DFT results

formula	symmetry	system	method	remark	result
dissociative electron capture by gaseous IrOBr₂ to give IrBr₂⁻ and atomic oxygen	-	-	PBE0-D3(BJ)//ωB97X-D3(BJ)	not checked against measurements; includes a large, rough spin-orbit shift	reaction threshold energy from thermochemistry at 0 K 1.24 eV
the gas-phase dissociative ionization e⁻ + IrCp(PF3) → IrCp⁺ + PF3 + 2 e⁻	-	-	PBE0-D3(BJ)//ωB97X-D3(BJ)	not checked against measurements; a ground state's spin is unsure	reaction threshold energy from thermochemistry at 0 K 9.39 eV
amorphous multicomponent oxide with In, Ga and Zn cations in a mole ratio of 3:1:2	-	O atom (bonded to 2 In and 2 Ga; to 2 In and 1 Ga without the defect; 2.67 Å from the defect) at interstitial H (charge -1; as a hydroxyl; nearest metals Ga at 2.4 Å, In at 2.6 Å, Zn at 2.7 Å, In at 2.7 Å and In at 2.9 Å)	HSE06 on r²SCAN geometries	such values missed their lab check; a learned potential made the glass; metals trap two of the electrons, and in HSE06 such forms are almost never as stable as charge +1; includes a lasting rearrangement of the glass; the sign means little, as η is near 1	¹⁷O C_Q 3.29 MHz
α-N₄Si₃	-	Pt at an interstitial site (Ptᵢ)	G0W0@r²SCAN + r²SCAN relaxation energies	a lower state may be missing; spin-orbit coupling matters here, and is left out; less sure for a partly filled d or f shell; an unsure finite-size correction; the host's gap may be too narrow; not converged with the cell's size; not checked against measurements	ε(+/2+) − Ev 1.32 eV
non-crystalline Ga₂O₃	-	O atom (neighbours Ga at 1.86 Å (which has 4 O), Ga at 1.87 Å (3 O), Ga at 1.91 Å (4 O); 3.36 Å from the defect) at an O vacancy holding one H (charge 0; as H on metal; the missing O was bonded to 3 Ga; nearest metals Ga at 1.7 Å, Ga at 2.0 Å, Ga at 2.2 Å, Ga at 3.0 Å and Ga at 3.4 Å)	DFT-r2SCAN	a learned potential made the glass; this form is never the stable one in HSE06	spin-up minus spin-down s-electron count in the atomic PAW sphere 0.008 electrons; p contribution to the atom's net spin in its projector augmented-wave (PAW) sphere 0.060 electrons
TiAl3	I4/mmm	O migration by the interstitial mechanism, at the highest saddle for diffusion within the (001) plane, O next to 3 Al and 1 Ti	DFT-r2SCAN	-	Bader charge on O -1.73 e; QTAIM atomic basin volume of O 11.6 Å3
non-crystalline InGaZnO₄ formed by cooling at 270 kelvin per picosecond	-	O atom (bonded to 2 Ga and 1 Zn at 1.82 to 1.99 Å), undefected host, quenched structure no. 8	DFT-r2SCAN	such values missed their lab check; a learned potential made the glass	¹⁷O C_Q 4.60 MHz; asymmetry parameter of the nuclear quadrupole interaction 0.85
Ru	P6₃/mmc	H diffusing interstitially, tunneling neglected, direction not specified	r²SCAN + harmonic transition-state theory	this method missed its lab check on activation energies	DD/DH at 100 °C 1.32; DD/DH at 400 °C 0.94; DD/DH at 800 °C 0.80